Compound; Functional; Adatom–Mo bond length (shortest) at the lowest-barrier diffusion transition state [Å]; Δz from the clean surface's topmost atom, at the saddle point of the hop with the lowest activation energy [Å]; Bader charge at the transition state for the most favourable hop [e]; Adatom local spin magnetic moment, magnitude, by Hirshfeld analysis at the saddle of the minimum-barrier hop [μ_B]
single H atom adsorbed on Mo(100); DFT (PBEsol); 2.01; 0.58; -0.43; 0.00